* Si–O bond-breaking reaction of the HF2⁻ anion with the gallium silicate cluster Si(OH)3-OGa(OH)2(H2O) in water, associative pathway, 3 additional explicit waters, etchant concentration 1 mol/L: ωB97M-V/SMD//B3LYP-D4 (remark: this method missed its lab check; the metal has fewer neighbors than in many solids, so may react far more easily than its film; the metal may hold too few waters; forms with a further bridge, which can be much lower, were left out) overall free-energy barrier ΔG‡ (25 °C, largest climb from the reactants or any earlier minimum) 37.4 kJ mol⁻¹, per-bond log10 TST rate (rate in s⁻¹) for 1 M etchant at T = 25 °C 6.2
* water-induced Si-C bond scission in the Si(OH)3-CH2SiH3 cluster model of SiC or SiCO in aqueous solution, 1 further explicit water, in pure water, direct path with no adduct: r2SCAN-D4/SMD//B3LYP-D4 (remark: this method missed its lab check) overall free-energy barrier ΔG‡ (25 °C, largest climb from the reactants or any earlier minimum) 179.5 kJ mol⁻¹, log₁₀(k_TST/s⁻¹) per bond (pure H₂O, 25 °C) -18.6
* activated complex in the gas-phase reaction between C6H5NH2 and Si(NH2)(OSiH3)3 yielding NH3 and Si(OSiH3)3(NHC6H5), singlet path; second reactant: a molecular model of an amino group on oxide; surface modeled: silicon oxynitride: ωB97X-D3(BJ) r(H–N) for the bond being broken 1.22 Å, H-N Mayer bond order (breaking bond) 0.49, r(Si–N) for the bond being broken 1.90 Å, Si-N Mayer bond order (breaking bond) 0.99, bond-forming H···N distance 1.38 Å, Mayer bond order (MBO) of the H–N bond being formed 0.39
* monoclinic HfO2 (P21/c), S on O's site, charge +1, spin 1/2, on the O site with 3 Hf at a mean 2.08 Å, about C1 symmetry, nucleus: Hf with 6 O at 2.05 to 2.25 Å and 1 S at 2.43 Å, 2.43 Å from the atom with the most spin: r2SCAN on HSE06 geometries (remark: this charge is never the stable one; the isotropic part lacks core polarization) Hf-177 isotropic HFCC 8.38 MHz, ¹⁷⁷Hf anisotropic hyperfine parameter b (A∥ = a + 2b) 3.05 MHz
* CaSi2 (R-3m), interstitial Si: PBEsol + dilute-defect thermodynamics (remark: not checked against measurements) low-temperature effective formation energy at exact stoichiometry 1.73 eV
* the reaction Mo(N(CH3)2)2* → Mo(N(CH3)2)* + N(CH3)2* on Mo(110): rev-vdW-DF2 (remark: this method puts whole depositions too far uphill) reaction energy E_rxn, non-interacting separate adsorbates 0.57 eV
* wurtzite AlN with 16.7% B on the cation sublattice, (0001) epitaxial film, biaxial strain of +1%, alloy modelled by one Al40B8N48 SQS, spatially uniform P reversal passing through hexagonal BN-like layers: DFT (PBEsol) (remark: not checked against measurements) energy barrier to polarisation reversal, ΔE_b 312.5 meV per formula unit, total energy change on polarization reversal with the dopant configuration frozen 1.4 meV per formula unit
* gas-phase electron-impact dissociative ionization e + CoH2 → CoH⁺ + H + 2e: PBE0-D3(BJ)//ωB97X-D3(BJ) (remark: not checked against measurements) thermodynamic threshold energy at 0 K 10.31 eV
* Mg-Ti co-doped wurtzite GaN with 8.33% Mg and 8.33% Ti on the cation sites, film orientation (0001), 0% biaxial strain, single quasi-random Ga40Mg4Ti4N48 supercell, mono-domain: r2SCAN+rVV10 (remark: not checked against measurements) piezoelectric coefficient e33 0.99 C/m², piezoelectric coefficient e31 -0.43 C/m², piezoelectric coefficient e15 -0.26 C/m², effective thin-film piezoelectric coefficient e31,f -0.74 C/m²
* dissociation of adsorbed Al(CH3CH(CH2)CH3)2Cl into adsorbed Al(CH3CH(CH2)CH3)Cl and CH3CH(CH2)CH3 on Al-terminated Al3Ta(110): RPBE//rev-vdW-DF2 (remark: a pose with a barely broken bond is lower) barrier height from the adsorbed reactant to the transition state 0.03 eV
* isolated neutral Ru–Xe atom pair, lowest-lying state found, central collision (b = 0), energy in the centre-of-mass frame: scalar-relativistic LDA (remark: not checked against measurements) apsis of the collision at 1 eV 2.103 Å, apsis of the collision at 3 eV 1.966 Å, apsis of the collision at 10 eV 1.747 Å, apsis of the collision at 30 eV 1.506 Å, apsis of the collision at 100 eV 1.230 Å, apsis of the collision at 300 eV 0.974 Å
* the gas-phase dissociation ZnMe(NC4H8)⁺ → Zn(NC4H8)⁺ + CH3, ligand: pyrrolidino: ωB97M-V//ωB97X-D3(BJ) (remark: not checked against measurements) 0 K dissociation energy 3.23 eV
* RuSi (Pm-3m), O diffusing interstitially: r2SCAN + harmonic transition-state theory (remark: not checked against measurements; most of the impurity would be trapped at vacancies, so a measured diffusivity would be lower; reaching this path from the most stable site may cost more) base-10 logarithm of the diffusivity D (m²/s) at 100 °C -14.8, base-10 logarithm of the diffusivity D (m²/s) at 400 °C -11.4, base-10 logarithm of the diffusivity D (m²/s) at 800 °C -9.8, activation energy for diffusion from the Arrhenius slope at 400 °C 0.57 eV, log₁₀ of the diffusivity prefactor in m²/s at 400 °C -7.1
* Sn_i (intralayer) in free-standing monolayer 1T-SnSe2: hybrid DFT (HSE06) (remark: depends on the cell's size; the same atoms are lower as another defect; such values missed their lab check) (0/1+) defect level above the top of the valence band 1.05 eV, (0/1+) defect level below the bottom of the conduction band 0.47 eV, ε(+1/0) vs. vacuum -5.53 eV
* N-doped Si (Fd-3m, 9.2×10²⁰ cm⁻³, 1.85 at.% substitutional N), periodic doping, neutral charge state, lattice vectors held at pristine r2SCAN values, 3m symmetry at the dopant, SOC off: LAK on r2SCAN geometries (remark: not checked against measurements; another form is close in energy, and other methods may prefer it; one dopant per cell can't show mixed charge states) number of free carriers per dopant atom in the host bands 0.00
* the gas-phase dissociative electron attachment e⁻ + Ta(SH)3 → Ta(SH)2⁻ + SH: ωB97M-V//ωB97X-D3(BJ) (remark: not checked against measurements; a ground state's spin is unsure; the neutral has a lower form) thermodynamic threshold energy at 0 K 2.48 eV
* polar orthorhombic (Pca21) Hf0.5Zr0.5O2, (001) film at +3% biaxial strain, one quasi-random Hf16Zr16O64 cell, uniform polarization reversal with oxygen crossing the cation planes, through Pbcm: r2SCAN+rVV10 mean anion displacement between the two polarization states, relative to the cations 0.755 Å, path-averaged dynamical charge of the anion -2.12 e
* isolated neutral Kr–Ru atom pair, for the lowest-energy unrestricted determinant found: scalar-relativistic PBE0 (remark: unlike r2SCAN's) net number of unpaired spins at a separation of 0.3 Å 2, net number of unpaired spins at a separation of 0.4 Å 0.00
* the reaction SiHCl2* → SiCl2* + H* on W(110): optB88-vdW//rev-vdW-DF2 (remark: the same calculation in rev-vdW-DF2 missed its lab check; further bonds break past the saddle) barrier height from the adsorbed reactant to the transition state 0.14 eV
* AlCl3 adsorbed on α-cristobalite SiO2(101) with 4.9 F per nm², coverage 0.61 per nm², intact: ωB97M-V//r2SCAN+rVV10 (remark: not checked against measurements) adsorption energy referenced to half a gas-phase Al2Cl6 molecule -0.04 eV
* antiparallel WSe2/MoSe2 van der Waals bilayer with stacking sequence AbA/CbC (bottom layer first), site order bottom to top, uppercase = anion, coherently strained layers: rev-vdW-DF2 with spin-orbit coupling (remark: not checked against measurements) theoretical band gap 1.04 eV
* otherwise H-covered Si(110), band of the bend of SiH bonded to Ge and two Si (2 modes per cell) at the reacting site after the step SiH2Cl2(g) → SiH2Cl* + Cl* (at two bonded surface atoms (bare Ge and bare Ge)), 1.3 nm² cell: r2SCAN+rVV10 (remark: the product may have lower forms) intensity-weighted centroid of the harmonic frequencies 625 cm^-1, harmonic frequency with H replaced by D 468 cm^-1
* cleavage of iodine from surface-bound SiI3OH, with SiI2OH and I both staying adsorbed, on Mo3Si(110) terminated by silicon: harmonic transition-state theory on optB88-vdW//rev-vdW-DF2 (remark: the same calculation in rev-vdW-DF2 missed its lab check on barriers; the barrier may be too low, as DFT didn't follow the whole path) log10(k_f/s⁻¹) at 200 °C 8.8, log10(k_f/s⁻¹) at 300 °C 9.5, log10(k_f/s⁻¹) at 400 °C 10.0, log10 of the site-normalized backward rate constant in s⁻¹ at unit coverages, 300 °C 4.2, reactive sticking coefficient at 300 °C (log10) 0.0
* SiI4/TiSi(210) adsorption system (Si-terminated surface, crystal axes chosen so that b < c < a): detailed balance with unit sticking on optB88-vdW//rev-vdW-DF2 (remark: the same calculation in rev-vdW-DF2 missed its lab check on binding energies; an adsorbate has partly split; some starts fell apart, so it may be short-lived) log10 of the desorption rate constant in s⁻¹ at 200 °C -14.7, log10 of the desorption rate constant in s⁻¹ at 300 °C -9.3, log10 of the desorption rate constant in s⁻¹ at 400 °C -5.6
* reaction AlCl2(NCO)(g) → AlCl(NCO)(g) + Cl(g): CCSD(T)//ωB97X-D3(BJ) (remark: not checked against measurements) D_0 5.03 eV
* Pt(CH2)* on Pt(111): RPBE//rev-vdW-DF2 (remark: the same calculation in rev-vdW-DF2 missed its lab check) formation energy referenced to solid Pt and gas-phase CH4 and H2 1.90 eV
* dissociative (e,2e) reaction of gas-phase ClNO leading to neutral NO and the Cl⁺ ion: B2GP-PLYP-D3(BJ)//ωB97X-D3(BJ) (remark: not checked against measurements) thermodynamic threshold energy at 0 K 14.36 eV
* gaseous Ta(OH)3, name: trihydroxotantalum: ωB97M-V//ωB97X-D3(BJ) (remark: not checked against measurements) ionisation energy (vertical) 6.46 eV, adiabatic ionization energy 6.34 eV
* a-Si3N4 with 4.3 NH2/nm² and 4.3 NH/nm², reaction N-H* + Ru(tmm)(CO)3 → N-Ru(CO)3(tmm·H)* (Ru(tmm)(CO)3 = tricarbonyl(trimethylenemethane)ruthenium) at a full inhibitor layer of HCOOH (bound by HCOOH + NH2* → CHO2* + NH3; 4.3 per nm²), in-plane cell area 1.16 nm²: HSE06-D3(BJ)//r2SCAN+rVV10 (remark: not checked against measurements; its edge-sharing tetrahedra may be unusually reactive; one patch of a glass that a learned potential made; the slab has a lower form) reaction energy from the separated reactants to the adsorbed products -0.15 eV
* CCCC_ad → 2 C2_ad on Rh(211): r2SCAN+rVV10//rev-vdW-DF2 (remark: not checked against measurements; the slab's lower magnetic state isn't used) reaction energy E_rxn, non-interacting separate adsorbates -0.86 eV
* Cl-decorated Σ3(112)/[1-10] STGB in fcc-Ir, occupying Ir lattice sites, 1.38 solutes per nm²: PBEsol + Landauer transport (remark: the same calculation in r2SCAN missed its lab check on pure metals' clean boundaries; may not be converged) impurity-induced excess boundary resistance (resistance × area) 0.051 fΩ m², specific resistance (resistance × area) 0.614 fΩ m², average reflection probability R 55.3 %, Landauer conductance per unit area 0.8999 ×10¹⁵ S/m²
* bare anatase TiO2(101), Cl atom (in Cl3MoO; bonded to Mo, and to Ti of the surface) of reacted MoOCl4 (split into Cl3MoO (on O and Ti) and Cl (on Ti)), coverage 0.86 per nm²: r2SCAN+rVV10 (remark: other products may be lower) r(Cl-Mo) 2.50 Å, Cl–Ti bond length to the surface 2.57 Å, Δz above the uppermost heavy atom of the adsorbate-free surface 1.6 Å